First-principles data

Formula	Space group	System	Method	Remark	Highest optical phonon frequency at Γ [cm^-1]	experimental value
tetragonal Ga2NAs	P-4m2	-	r2SCAN	without LO-TO splitting	469	-
4H-Ge	P63/mmc	+2.4% biaxial strain in the (11-20) plane	PBEsol	without LO-TO splitting	273	unstrained Ge (diamond type, Fd-3m): highest zone-centre phonon = 301 cm⁻¹ (Raman scattering)